{"formula": "diamond cubic Si", "sg": "Fd-3m", "case": "substitutional Cd atom (CdSi), charge 0, spin 1, about C3v symmetry, nucleus: Si with 4 Si at 2.36 Å, 5.84 Å from the atom with the most spin, mean of 6 alike", "xc": "r2SCAN on HSE06 geometries", "remark": "the ground state is unsure; the isotropic part lacks core polarization", "²⁹Si isotropic hyperfine coupling constant [MHz]": -3.95, "²⁹Si anisotropic HFCC A_aniso (A∥ = A_iso + 2A_aniso) [MHz]": -1.18}